Crystal, Case, Method, Remark, Result
single N-for-O substitution in amorphous-phase InGaZnO4, "at an O site originally bonded to Ga at 1.89 Å, Zn at 1.95 Å, In at 2.12 Å, Fermi level at the conduction band minimum, against ½N2 and ½O2", DFT-HSE06, "a learned potential made the glass; not checked against measurements, and a related check on crystals missed; one site in one model; includes a lasting rearrangement of the glass", formation energy (charge +1) 5.68 eV
Cu2O(100) slab with 5.6 bridge-bonded OH per nm² (native Cu oxide model), "reaction O-H* + Ru(PhEt)(Et-chd) → O-Ru(PhEt)(Et-chd·H)* (Ru(PhEt)(Et-chd) = (1-ethyl-1,4-cyclohexadiene)(ethylbenzene)ruthenium), 1.43 nm² cell", optB88-vdW//r2SCAN+rVV10, r2SCAN+rVV10 missed its lab check on barriers; a lower path may exist; crowded by its periodic images, activation barrier (from the adsorbed state) 1.58 eV
HCN(a) → CN(a) + H(a) on the W(110) facet, -, harmonic transition-state theory on optB88-vdW//rev-vdW-DF2, the same calculation in rev-vdW-DF2 missed its lab check on barriers, "log10 of the forward rate constant in s⁻¹ (200 °C) 1.8; log10 of the forward rate constant in s⁻¹ (300 °C) 3.8; log10 of the forward rate constant in s⁻¹ (400 °C) 5.3; log10 of the backward rate constant in s⁻¹ (300 °C, per site at unit coverages) 2.7; log10 of the reaction probability per collision from the gas (300 °C) 0.0"
"Mo native oxide, modeled as a-MoO3 with 4.1 OH/nm²", "reaction OH* + aniline → NHPh* + H2O, 1.46 nm² cell, gas at 10 Pa", transition-state theory on optB88-vdW//r2SCAN+rVV10, r2SCAN+rVV10 missed its lab check on sticking probabilities; an electron probably moves on adsorption; an upper limit; one patch of a glass that a learned potential made; the adsorbed molecule is an ion; with estimated vibrations, "log10 of the net rate per site in s⁻¹, ignoring competing reactions (150 °C) -4.2; log10 of the net rate per site in s⁻¹, ignoring competing reactions (250 °C) -3.3; log10 of the net rate per site in s⁻¹, ignoring competing reactions (350 °C) -2.9; log10 of the net rate per site in s⁻¹, ignoring competing reactions (450 °C) -2.5"
adsorbed Zr atom on Al/Zr-terminated ZrAl(111) (CrB type), "ideal cut, lowest-energy termination", RPBE, not checked against measurements; uses lower magnetic states in which it wasn't relaxed, "effective formation energy (against the bulk, stoichiometric crystal at 300 °C) 1.11 eV"
Mg/Mo(110) (single adatom), -, r2SCAN+rVV10, -, distance to the nearest Mo atom (at the easiest hop's saddle) 2.76 Å; height above the clean surface's outermost atom (at the easiest hop's saddle) 2.33 Å; Bader charge (at the easiest hop's saddle) 1.00 e; magnitude of its Hirshfeld spin moment (at the easiest hop's saddle) 0.00 μB
bare alpha-Al2O3 (0001), "C atom (in C2H3O2; bonded to 2 O and C) of reacted acetic acid (split into C2H3O2 (on Al) and H (on O)), coverage 0.73 per nm²", HSE06 ΔSCF on r2SCAN+rVV10 geometries, "not checked against measurements; other products may be lower; less sure, as electrons probably drifted into a level that the hole pulls down", core-level C 1s binding-energy shift (relative to C bonded to 2 O and C in gaseous AcOH) -1.19 eV
production of NO⁻ plus CF3 by dissociative attachment of a free electron to vapor-phase CF3NO, parent molecule: trifluoronitrosomethane, CCSD(T)//ωB97X-D3(BJ), not checked against measurements, thermochemical threshold energy at 0 K 1.71 eV
Cl-doped Σ9 (221)[1-10] symmetric tilt grain boundary in fcc Ir, "substituting for Ir, 1.13 solute atoms per nm²", LAK + Landauer transport, the same calculation in r2SCAN missed its lab check on pure metals' clean boundaries; may not be converged, specific resistance added to the clean boundary's 0.049 fΩ m²; specific resistance 0.723 fΩ m²; mean electron reflection probability 58.2 %; Landauer conductance per area 0.8049 ×10¹⁵ S/m²
3C-SiC, "C-site Cl (Cl_C), 3C polytype, charge +2, spin 1/2, about Td symmetry, nucleus: C with 4 Si at 1.86 to 1.89 Å, 4.49 Å from the atom with the most spin, mean of 12 alike", DFT-HSE06, the cell is far too small for this state, principal ¹³C hyperfine value (smallest in size) 16.3 MHz; principal ¹³C hyperfine value (middle in size) 16.3 MHz; principal ¹³C hyperfine value (largest in size) 16.4 MHz; core-polarization part of the isotropic ¹³C hyperfine coupling 0.45 MHz
gaseous TaCl, -, PBE0-D3(BJ), spin-orbit coupling is treated only roughly; a ground state's spin is unsure, energy of the quintet relative to the triplet -11.1 kJ/mol; energy of the broken-symmetry singlet relative to the triplet 24.2 kJ/mol
clean TiN(100), "reaction aniline → C6H6N* + H* (by C-H scission, with the H going to the surface's N), 1.16 nm² cell", rev-vdW-DF2//r2SCAN+rVV10, not checked against measurements, reaction energy (from the separated reactants to the adsorbed products) 0.19 eV